When Ni_Cu in CsCuAl₂Te₄ (Ima2) is calculated with r2SCAN+rVV10, against HSE06's band edges, the donor level below the CBM is 2.15 eV, the defect acceptor level above the valence band edge is 1.46 eV, the min(ET − EV, EC − ET) for the deepest defect level is 1.10 eV, the acceptor PL peak energy is 1.21 eV and the classical energy barrier to non-radiative capture at the defect is 1.49 eV.

When Ni_Cu in CuMg₂AlS₄ (Pmn2₁) is calculated with r2SCAN, against HSE06's band edges, the donor level below the CBM is 2.26 eV, the defect acceptor level above the valence band edge is 3.02 eV, the min(ET − EV, EC − ET) for the deepest defect level is 1.30 eV, the acceptor PL peak energy is 1.96 eV and the classical energy barrier to non-radiative capture at the defect is 3.21 eV.

When Hᵢ in Sr₂P₇I (P2₁3) is calculated with r2SCAN, against HSE06's band edges, the donor level below the CBM is 1.16 eV, the defect acceptor level above the valence band edge is 1.66 eV and the min(ET − EV, EC − ET) for the deepest defect level is 1.16 eV.

We ran r2SCAN, against HSE06's band edges on Hᵢ in NiAl₃₂Sb₃₂ (P4̄3m) and found that its donor level below the CBM is 1.00 eV, its defect acceptor level above the valence band edge is 0.61 eV, its min(ET − EV, EC − ET) for the deepest defect level is 0.61 eV and its formation energy of H_i⁺ at the VBM is 0.70 eV.

We ran r2SCAN, against HSE06's band edges on K on Ba's site in Ba3PtZrS6 (Cc) and found that its donor level below the CBM is 1.98 eV, its defect acceptor level above the valence band edge is 0.59 eV, its min(ET − EV, EC − ET) for the deepest defect level is 0.59 eV, its acceptor PL peak energy is 1.67 eV and its classical energy barrier to non-radiative capture at the defect is 1.61 eV.

When Hᵢ in CuHgBe₂AlTe₅ (C222) is calculated with r2SCAN, against HSE06's band edges, the donor level below the CBM is 1.47 eV, the defect acceptor level above the valence band edge is 0.41 eV, the min(ET − EV, EC − ET) for the deepest defect level is 0.41 eV and the formation energy of H_i⁺ at the VBM is 1.33 eV.

We ran r2SCAN, against HSE06's band edges on Hᵢ in KB₅C (P4/nmm) and found that its donor level below the CBM is 0.21 eV, its defect acceptor level above the valence band edge is 1.45 eV, its min(ET − EV, EC − ET) for the deepest defect level is 0.21 eV and its formation energy of H_i⁺ at the VBM is 1.47 eV.

When Arᵢ in ZnSiN₂ (P4̄m2) is calculated with r2SCAN, against HSE06's band edges, the donor level below the CBM is 2.46 eV and the min(ET − EV, EC − ET) for the deepest defect level is 1.66 eV.

When Hᵢ in B₅As₄P (R3m) is calculated with r2SCAN, against HSE06's band edges, the donor level below the CBM is 1.22 eV, the defect acceptor level above the valence band edge is 0.73 eV, the min(ET − EV, EC − ET) for the deepest defect level is 0.73 eV and the formation energy of H_i⁺ at the VBM is 2.66 eV.

When Hᵢ in CaPbMg₁₄Te₁₆ (P4̄m2) is calculated with r2SCAN, against HSE06's band edges, the donor level below the CBM is 1.62 eV, the min(ET − EV, EC − ET) for the deepest defect level is 0.36 eV, the defect acceptor level above the valence band edge is 0.36 eV and the formation energy of H_i⁺ at the VBM is 1.42 eV.

We ran r2SCAN, against HSE06's band edges on Sb on Te's site in RbTlCuNbOTe3 (P21/c) and found that its donor level below the CBM is 1.31 eV, its defect acceptor level above the valence band edge is 0.81 eV and its min(ET − EV, EC − ET) for the deepest defect level is 0.81 eV.

When Mn_Ti in Ca₂TiO₄ (Pbca) is calculated with r2SCAN, against HSE06's band edges, the donor level below the CBM is 3.23 eV and the defect acceptor level above the valence band edge is 3.35 eV.

We ran a hydrogen-like model (on r2SCAN's band mass) on Hᵢ in Cd₃BeO₄ (Pmn2₁) (remark: a hydrogen-like estimate) and found that its donor level below the CBM is 0.03 eV and its min(ET − EV, EC − ET) for the deepest defect level is 0.03 eV.

We ran r2SCAN+rVV10, against HSE06's band edges on interstitial H in NaLi2As (Fm-3m) and found that its donor level below the CBM is 0.88 eV, its min(ET − EV, EC − ET) for the deepest defect level is 0.87 eV and its formation energy of H_i⁺ at the VBM is 0.99 eV.

When interstitial H in alpha-SnS (Pnma) is calculated with r2SCAN+rVV10, against HSE06's band edges, the donor level below the CBM is 0.27 eV, the defect acceptor level above the valence band edge is 0.90 eV, the min(ET − EV, EC − ET) for the deepest defect level is 0.27 eV and the formation energy of H_i⁺ at the VBM is 0.90 eV.

We ran r2SCAN+rVV10, against HSE06's band edges on Hᵢ in Ba₃AlBi₃ (Cmce) and found that its donor level below the CBM is 0.55 eV, its defect acceptor level above the valence band edge is 0.21 eV, its min(ET − EV, EC − ET) for the deepest defect level is 0.21 eV and its formation energy of H_i⁺ at the VBM is 0.92 eV.